DFT results

## Pt₄Pd₅In₄ (space group No. 2), substitutional zinc impurity at the indium site (Zn_In), substitution level 1/8
MACE-MPA-0 (machine-learned potential) results
substitution energy E_sub: 0.2 eV

## marrite (AgPbAsS₃), substitutional iodine impurity at the sulfur site (I_S) (3-fold site), substitution level 1/12
r2SCAN+rVV10 results
substitution energy E_sub: 0.6 eV

## Ta₃AlC₂ MAX phase, substitutional molybdenum impurity at the tantalum site (Mo_Ta) (3-fold site), substitution level 1/24
MACE-MPA-0 (machine-learned potential) results
substitution energy E_sub: 0.6 eV

## ordered RuCl₂.₅Br₀.₅ (space group No. 38), substitutional selenium impurity at the chlorine site (Se_Cl) (site 1 of 3), substitution level 1/20
HSE06+D3(BJ) results
remark: doubtful: it includes the strain energy of another functional's geometry
substitution energy E_sub: 1.0 eV

## K₂HgTe₂ (space group No. 72), substitutional selenium impurity at the tellurium site (Se_Te), substitution level 1/12
DFT (PBEsol) results
substitution energy E_sub: -0.2 eV

## SrHgPb (space group Cmc21), Ta substituting for Sr, 1 in 8
DFT (r2SCAN) results
substitution energy E_sub: 5.2 eV

## In₃GaP₂Sb₂ (space group No. 1), substitutional silicon impurity at the gallium site (Si_Ga), substitution level 1/4
DFT (PBEsol) results
substitution energy E_sub: 1.0 eV

## tetragonal SrTiO3 (space group I4/mcm), Pb substituting for Ti, 1 in 8
DFT (PBEsol) results
substitution energy E_sub: 8.1 eV

## ZrI₂Cl (space group No. 38), substitutional sulfur impurity at the iodine site (S_I) (site 2 of 3), substitution level 1/16
vdW-DF2 results
substitution energy E_sub: -0.7 eV

## SrAu2Ag2 (space group I4/mmm), Pb substituting for Ag, 1 in 10
rev-vdW-DF2 results
remark: doubtful: it includes the strain energy of another functional's geometry
substitution energy E_sub: 0.2 eV

## La₅In₃O (space group No. 69), substitutional zinc impurity at the indium site (Zn_In) (9-fold site), substitution level 1/12
r2SCAN+rVV10 results
substitution energy E_sub: 0.9 eV

## Hf₃Te₂ (space group No. 139), substitutional cobalt impurity at the hafnium site (Co_Hf) (10-fold site), substitution level 1/15
MACE-MPA-0 (machine-learned potential) results
remark: doubtful: it includes the strain energy of another functional's geometry
substitution energy E_sub: 1.3 eV

## CdAs2 (space group I4122), Cu substituting for As, 1 in 16
AM05 results
remark: doubtful: it includes the strain energy of another functional's geometry
substitution energy E_sub: 1.6 eV

## beta-Al₂TiO₅, substitutional molybdenum impurity at the titanium site (Mo_Ti), substitution level 1/6
DFT (r2SCAN) results
substitution energy E_sub: 4.7 eV

## TiRuRhAl (space group No. 216), substitutional gallium impurity at the aluminum site (Ga_Al), substitution level 1/8
optB88-vdW results
remark: doubtful: it includes the strain energy of another functional's geometry
substitution energy E_sub: 0.6 eV

## Th₅Pb₄ (space group No. 193), substitutional cadmium impurity at the lead site (Cd_Pb) (8-fold site), substitution level 1/16
SevenNet-l3i5 (machine-learned potential) results
substitution energy E_sub: 0.4 eV